When the (11-20) face of wurtzite gallium monoarsenide (10.0 Å thick film) is calculated with HSE06@PBE, the calculated minimum vertical band gap is 1.923 eV. Experimentally, bulk GaAs (zincblende, F-43m) has a band gap of 1.4 eV.
When the (110) face of elemental silicon-I (slab thickness 3.9 Å, H-passivated) is calculated with HSE06@PBE, the calculated minimum vertical band gap is 2.874 eV. When bulk Si (Fd-3m) is measured, the smallest direct gap is 3.5 eV (single crystal, approximate).
We ran PBE0 on InGaAs2 (Cm) and found that its calculated bandgap is 1.2 eV. Experiment gives Ga0.5In0.5As (alloy, F-43m) a band gap of 0.72 eV (polycrystal, 300 K, direct, n = 5e16 to 2.5e18 cm-3, photoconductivity).
We ran PBEsol on cubic PdCo2S4 (palladium cobalt sulfide) (#227) and found that its mass density is 5.589 g/cc, its mean NN distance is 2.232 Å, its lattice parameter a is 9.428 Å and its Pd–neighbour distance averaged over the 4 closest atoms is 2.292 Å.
When rhombohedral LiScNCl (#160) is calculated with PBEsol, the lattice parameter a is 3.298 Å, the unit-cell edge length c is 17.55 Å, the mass density is 3.054 g/cc, the mean NN distance is 2.278 Å and the Li–neighbour distance averaged over the 6 closest atoms is 2.467 Å.
When trigonal Ti3CN2 (#164) is calculated with PBEsol, the density of states within about 0.2 eV of the Fermi energy is 0.366 states/eV per atom, the Hill shear modulus is 205.3 GPa, the Hill-averaged Young's modulus is 497.5 GPa, the elastic stiffness c11 is 553.3 GPa, the elastic stiffness c12 is 146.0 GPa and the elastic stiffness c13 is 164.8 GPa.
When tin-site aluminum (site 1 of 2) in a sheet of CdSn3O4 (cadmium tin oxide) (8.33% Al doping) is calculated with PBEsol (remark: doubtful: the average over energy may be far from the value at the Fermi level itself, and can even change the other way), the density of states within about 0.4 eV of the Fermi energy is 0.128 states/eV per atom.
We ran PET-OMat-S (machine-learned potential) on monoclinic Cd2Zn6S6TeSe (#6) and found that its B0 is 57 GPa.
We ran PBEsol on orthorhombic Si7P (#38) (middle impurity pair) and found that its E_int of the pair (< 0 for attraction) is 0.097 eV.
When the (010) surface of Pd4Au3Ag2In3 (Imm2) (18.9 Å film) is calculated with r2SCAN, the density of states within about 0.2 eV of the Fermi energy is 0.358 states/eV per atom.
When the (001) surface of Au2AgSn (Cmcm) (7.4 Å film) is calculated with PET-OMAD-S (machine-learned potential), the surface energy per unit area is 0.6 J/m².
We ran SevenNet-l3i5+D3(BJ) (machine-learned potential) on monoclinic MgGeO3 (magnesium metagermanate) (#12) and found that its B0 is 136 GPa. As measured, MgGeO3 (ilmenite, R-3) has a bulk modulus of 195 GPa (powder, isothermal, diamond anvil cell XRD).